Computed values

| Compound | System | Functional | Remark | Areal density of contacts from the film's Sc to the electrode's Ti [per nm²] | Shortest length of contacts from the film's Sc to the electrode's Ti [Å] | Mean length of contacts from the film's Sc to the electrode's Ti [Å] | Areal density of contacts from the film's Al to the electrode's Ti [per nm²] | Shortest length of contacts from the film's Al to the electrode's Ti [Å] | Mean length of contacts from the film's Al to the electrode's Ti [Å] |
|---|---|---|---|---|---|---|---|---|---|
| a shorted capacitor of wurtzite Al0.67Sc0.33N (0001) between Ti-ended TiN(111) electrodes | 8 cation planes thick, ordered alloy with zigzag chains of the rarer cation, rock-salt TiN strained to fit the film, single domain, with Ga in place of all the outermost cations at its top interface, polarized away from the top interface, at the interface that the polarization points toward | r2SCAN+rVV10 | not checked against measurements; the electrode is strained by up to 5.6%; an interface reacted | 25.3 | 2.77 | 3.69 | 21.7 | 3.02 | 3.04 |